We ran r2SCAN's bands fitted to HSE06's (with spin-orbit coupling) on RbMg$_{4}$P$_{3}$ [R$\bar{3}$m] and found that its SOC-included HSE06 gap of the input bands is 1.86 eV. When ZnIn$_{2}$SnP$_{4}$ [I$\bar{4}$] (temperature: 600, bands: hse06, carriers: electrons, doping: 19) is calculated with r2SCAN's bands fitted to HSE06's (with spin-orbit coupling), the SOC-included HSE06 gap of the input bands is 1.49 eV. We ran r2SCAN's bands fitted to HSE06's (with spin-orbit coupling) on Cu$_{2}$GaAlTe$_{4}$ [I$\bar{4}$] (temperature: 900, bands: hse06, carriers: electrons, doping: 19) and found that its SOC-included HSE06 gap of the input bands is 1.37 eV. We ran r2SCAN's bands fitted to HSE06's (with spin-orbit coupling) on Bi3Se4Br [C2/m] and found that its SOC-included HSE06 gap of the input bands is 1.00 eV. We ran r2SCAN's bands fitted to HSE06's (with spin-orbit coupling) on chalcopyrite silver aluminum telluride (temperature: 600, bands: hse06, carriers: electrons, doping: 19) and found that its SOC-included HSE06 gap of the input bands is 1.94 eV. When Mg$_{2}$HgTe$_{3}$ [Imm2] (temperature: 600, bands: hse06, carriers: holes, doping: 19) is calculated with r2SCAN's bands fitted to HSE06's (with spin-orbit coupling), the SOC-included HSE06 gap of the input bands is 1.78 eV. We ran r2SCAN's bands fitted to HSE06's (with spin-orbit coupling) on AlTaO$_{4}$ (aluminum tantalate) [C2/m] and found that its SOC-included HSE06 gap of the input bands is 5.75 eV. When Sr$_{2}$SiS$_{4}$ [P2$_{1}$] (temperature: 600, bands: hse06, carriers: holes, doping: 19) is calculated with r2SCAN's bands fitted to HSE06's (with spin-orbit coupling), the SOC-included HSE06 gap of the input bands is 3.98 eV.